Simulation summary

According to PBE, rhombohedral Ru2Sm (R-3m, No. 166) has a bulk elastic modulus of 157 GPa.
At the r2SCAN level, orthorhombic Cd3Lu (Cmcm, No. 63) shows a bulk elastic modulus of 66 GPa.